First-principles data

Formula, Space group, Case, Theory, Specific surface energy [J m-2]
monoclinic Sn2Nb2O7, "P21, no. 4", (001) facet, r²SCAN+rVV10, 0.37
monoclinic Pb8Bi9Te9, "C2/m, no. 12", (100) facet, rev-vdW-DF2, 0.32
monoclinic Hf2ZrO, "Cc, no. 9", (021) facet, r²SCAN, 1.93
zircon-type hafnium silicate, -, (310) facet, r²SCAN+rVV10, 1.62